{"formula": "elementary step CH₃C(C)C(CH₂)O* + * → CH₃C(C)C(CH)O* + H* on Ru(0001)", "xc": "harmonic transition-state theory on rev-vdW-DF2", "remark": "this method missed its lab check on barriers", "log10 of the forward rate constant in s⁻¹ (200 °C)": 6.7, "log10 of the forward rate constant in s⁻¹ (300 °C)": 7.8, "log10 of the forward rate constant in s⁻¹ (400 °C)": 8.7, "log10 of the backward rate constant in s⁻¹ (300 °C, per site at unit coverages)": 6.2}